orthorhombic Cl3 Li1 Pb1 (Cmcm) / DFT-r2SCAN / formation enthalpy: -1.66 eV per atom
tetragonal Ca1 I4 Li2 (P4₁22) / DFT-r2SCAN / formation enthalpy: -1.58 eV per atom
orthorhombic Be2 H6 Mg1 (Ibam) / r²SCAN+rVV10 / formation enthalpy: -0.13 eV per atom
Ta3GaN (Cmcm) / DFT-r2SCAN / formation enthalpy: -0.72 eV per atom